r²SCAN run on GaGe₂P in I4̄2d finished: lowest zone-center optical phonon frequency (negative if imaginary) = 84.03 cm⁻¹, Tr(κL)/3 at room temperature = 28.19 W/mK, 300 K lattice thermal conductivity (LTC) transverse to the c axis = 29.32 W/mK, lattice thermal conductivity parallel to c (300 K) = 25.92 W/mK, κl,avg (300 K, no isotope scattering) = 30.13 W/mK
SevenNet-l3i5 (machine-learned potential) run on ordered Sc₀.₂In₀.₆Al₀.₂N in R3m, [11̄00] axis strained uniaxially by +3% finished: lowest zone-center optical phonon frequency (negative if imaginary) = 52.56 cm⁻¹
GGA-PBEsol run on ZnGa₂In in P4/mmm finished: lowest zone-center optical phonon frequency (negative if imaginary) = -40.79 cm⁻¹
GGA-PBEsol run on AlMg₂NaS₄ in I4̄2m, (100) biaxial strain, ε = -1.2% finished: lowest zone-center optical phonon frequency (negative if imaginary) = 105.4 cm⁻¹, mean high-frequency relative permittivity = 4.155, isotropically averaged refractive index n(λ → ∞) = 2.038
GGA-PBEsol run on ordered Zr₀.₅Ti₀.₅GeSi in C2 finished: lowest zone-center optical phonon frequency (negative if imaginary) = 116.2 cm⁻¹, dimensionless electron–phonon coupling λel-ph = 0.330, mean free path le of conduction electrons at room temperature = 10.33 nm
GGA-PBEsol run on ZrVLi in P4/nmm, at 2.5 GPa finished: lowest zone-center optical phonon frequency (negative if imaginary) = 53.73 cm⁻¹
r²SCAN run on La2Au in P-3m1, on the lattice of La2Ir finished: lowest zone-center optical phonon frequency (negative if imaginary) = 42.02 cm⁻¹
PET-OMat-S (machine-learned potential) run on Rh₂Ru₄MoTa in P4/mmm finished: lowest zone-center optical phonon frequency (negative if imaginary) = 111.8 cm⁻¹
rev-vdW-DF2 run on CaOCl in C2/m finished: lowest zone-center optical phonon frequency (negative if imaginary) = 96.04 cm⁻¹
EAM (force field) run on AlCu₂Co₂ in I4/mmm finished: lowest zone-center optical phonon frequency (negative if imaginary) = 134.7 cm⁻¹
HSE run on AlZn₂Mn₃ in Cmmm finished: lowest zone-center optical phonon frequency (negative if imaginary) = 126.5 cm⁻¹
r²SCAN run on Ta₂GeC in P6₃/mmc finished: lowest zone-center optical phonon frequency (negative if imaginary) = 79.56 cm⁻¹
r²SCAN run on KHBr₂ in R3̄m, ε = -3.6% along [11̄00], all other strain components zero finished: lowest zone-center optical phonon frequency (negative if imaginary) = 57.02 cm⁻¹
r²SCAN run on ZnNiPtTi in I4̄m2, [100] axis strained uniaxially by -2.25% finished: lowest zone-center optical phonon frequency (negative if imaginary) = 140.9 cm⁻¹
r2SCAN+rVV10 run on Sb4Te4SeS in P2/m finished: lowest zone-center optical phonon frequency (negative if imaginary) = 42.07 cm⁻¹
MACE-MPA-0 (machine-learned potential) run on PtPb₄S₄Se in R3̄m finished: lowest zone-center optical phonon frequency (negative if imaginary) = -45.12 cm⁻¹
r2SCAN+D3(BJ) run on monoclinic As2Se3 in P21/c, +2.25% biaxial strain in the (010) plane, other dimensions held finished: lowest zone-center optical phonon frequency (negative if imaginary) = 18.25 cm⁻¹
PET-OMat-S (machine-learned potential) run on InCsCl₂ in C2/c (remark: doubtful: it relaxed to a cell whose proportions differ from the given one's by over 8%) finished: lowest zone-center optical phonon frequency (negative if imaginary) = 22.31 cm⁻¹
GGA-PBEsol run on In₆N₂P₃As in P3m1 finished: lowest zone-center optical phonon frequency (negative if imaginary) = 27.80 cm⁻¹
PET-MAD-S 1.6 (machine-learned potential) run on SnAg₂MgSe₄ in I4̄ finished: lowest zone-center optical phonon frequency (negative if imaginary) = 20.08 cm⁻¹, Tr(κL)/3 at room temperature = 0.526 W/mK, 300 K lattice thermal conductivity (LTC) transverse to the c axis = 0.535 W/mK, lattice thermal conductivity parallel to c (300 K) = 0.509 W/mK, κl,avg (300 K, no isotope scattering) = 0.529 W/mK
r²SCAN run on Na₄H₄TeS₃ in P1 finished: lowest zone-center optical phonon frequency (negative if imaginary) = 46.04 cm⁻¹, mean high-frequency relative permittivity = 4.408, isotropically averaged refractive index n(λ → ∞) = 2.099
HSE run on Os₃Ti₂P₂ in R3m finished: lowest zone-center optical phonon frequency (negative if imaginary) = 114.4 cm⁻¹
r²SCAN run on KRbCsSb in F4̄3m finished: lowest zone-center optical phonon frequency (negative if imaginary) = 48.72 cm⁻¹, Tr(κL)/3 at room temperature = 0.363 W/mK, κl,avg (300 K, no isotope scattering) = 0.363 W/mK
GGA-PBEsol run on V₂Nb₃HfN₆ in P3m1 finished: lowest zone-center optical phonon frequency (negative if imaginary) = 76.71 cm⁻¹, phonon-limited in-plane resistivity ρab at room temperature = 23.32 μΩ·cm, 300 K lattice-scattering resistivity along c = 60.77 μΩ·cm, dimensionless electron–phonon coupling λel-ph = 0.251, mean free path le of conduction electrons at room temperature = 7.489 nm
r²SCAN run on ordered Ge₀.₅SiSn₀.₅C in P3m1 finished: lowest zone-center optical phonon frequency (negative if imaginary) = 98.03 cm⁻¹
GGA-PBEsol run on Sn3SiGe4 in Cm, -1.5% uniaxial strain along [001] finished: lowest zone-center optical phonon frequency (negative if imaginary) = 27.96 cm⁻¹
r²SCAN run on NbCuAuAgTe₄ in P222 finished: lowest zone-center optical phonon frequency (negative if imaginary) = 40.03 cm⁻¹
HSE run on Ba2Au3Ga in Pmm2 finished: lowest zone-center optical phonon frequency (negative if imaginary) = 47.64 cm⁻¹
GGA-PBEsol run on AlSb in P4₂/mnm finished: lowest zone-center optical phonon frequency (negative if imaginary) = 12.04 cm⁻¹, Tr(κL)/3 at room temperature = 12.17 W/mK, 300 K lattice thermal conductivity (LTC) transverse to the c axis = 10.78 W/mK, lattice thermal conductivity parallel to c (300 K) = 14.97 W/mK; vs measured: AlSb (cubic, F-43m): thermal conductivity = 0.57 W/(cm K) (300 K); AlSb (sphalerite, F-43m): thermal conductivity = 60 W/(m K) (300 K); AlSb (zincblende, F-43m): thermal conductivity = 0.56 W/(cm K), or 56 W/(m K) (polycrystal, 300 K, large grain)
r²SCAN run on Sn₂Pb₃Se₂Te₃ in Imm2 finished: lowest zone-center optical phonon frequency (negative if imaginary) = -83.94 cm⁻¹
PET-MAD-S 1.6+D3(BJ) (machine-learned potential) run on AgK2Rb2F5 in C2/m finished: lowest zone-center optical phonon frequency (negative if imaginary) = 48.85 cm⁻¹
MACE-MPA-0 (machine-learned potential) run on KCuS in Cmcm finished: lowest zone-center optical phonon frequency (negative if imaginary) = 55.91 cm⁻¹